Simulation summary

We ran TASK on an O vacancy near the interface of amorphous Al2O3 on bixbyite In2O3(001) (4.1 Å into the amorphous Al2O3 from interface 2, at a site bonded to 3 Al) (remark: one site in one model; one charge is only metastable; a nearby site is lower; a lower state of another sort isn't counted; not converged with the cell's size; a lower structure may be missing; the same calculation in HSE06 missed its lab check) and found that its ε(+2/+1) relative to the valence band maximum of bixbyite In₂O₃ is 4.44 eV and its ε(+2/0) relative to the valence band maximum of bixbyite In₂O₃ is 3.89 eV.